La2Pd6Ge (C2/m)
functional: DFT (r2SCAN)
elastic stiffness constant C46: -4.4 GPa

Ba3GaSb3 (Cmce)
functional: r2SCAN+rVV10
formation energy per atom: -1.1 eV/atom

C18H24N6O6S2 (P-1)
functional: r2SCAN+rVV10
electron effective mass at 6° from the a axis: 5.2 mₑ
electron effective mass at 11° from the b axis: 19 mₑ

Ba2Pt4Zn3Ge (P-4m2)
functional: DFT (r2SCAN)
lightness in the CIE L*a*b* color space: 78
CIELAB a*: 6
CIE b*: 6
C* (CIELAB color): 8

Sc3ZrSn2C2 (P3m1)
functional: DFT (r2SCAN)
remark: metallic, and in good metals electrons carry most of the heat
ratio of bulk modulus to shear modulus: 1.46
compressional wave velocity: 6.12 km/s
vt: 3.66 km/s
vm: 4.05 km/s
Debye temperature TD: 458 K
κL,min: 1.1 W m⁻¹ K⁻¹

PdAuGa2 (C2/m)
functional: DFT (r2SCAN)
calculated bandgap: 0.0 eV

Sc4Pt3In (P4/mmm)
functional: DFT (r2SCAN)
ħω_p (intraband, unscreened): 4.98 eV
lowest principal unscreened plasma frequency: 4.81 eV
lowest-energy plasmon: 12.27 eV
LSPR quality factor −ε′/ε″ (λ = 633 nm): 0.50
absorptance averaged over the solar spectrum in the opaque limit: 41 %
visible light transmission (VLT) through a 10 nm film: 55 %

CoVO4 (C2/m)
functional: r2SCAN+U
shear elastic modulus: 91.4 GPa
Young's modulus (Y): 236 GPa
lateral contraction ratio ν: 0.29
density: 4.54 g/cc
B: 183 GPa
elastic anisotropy (universal index): 0.63

NiRhSn4 (I4/mcm)
functional: DFT (r2SCAN)
bare plasma frequency ωpl: 4.26 eV
root mean square (RMS) electron velocity on the Fermi surface: 6.00 ×10⁵ m/s
resistivity–mean free path product (ρλ): 17.5 ×10⁻¹⁶ Ω m²
minimum plasma frequency: 3.97 eV
maximum Drude plasma frequency: 4.39 eV
ρλ product along the best axis: 16.5 ×10⁻¹⁶ Ω m²

CuTaO3 (C2/m)
functional: r2SCAN shifted to the HSE06 gap
n∞: 2.16
electronic part of the relative permittivity (εel): 4.66
589 nm refractive index: 2.26
birefringence in the long-wavelength limit: 0.140
birefringence at a wavelength of 589 nm: 0.159
Abbe number: 12

LaRh3GaB (Cmcm)
functional: DFT (r2SCAN)
450 nm reflectance: 51 %
550 nm reflectance: 49 %
633 nm reflectance: 51 %
650 nm reflectance: 52 %

TlCuF5 (C2/c)
functional: r2SCAN shifted to the HSE06 gap
n∞: 1.70
electronic part of the relative permittivity (εel): 2.91
589 nm refractive index: 1.77
birefringence in the long-wavelength limit: 0.273
birefringence at a wavelength of 589 nm: 0.346
Abbe number: 13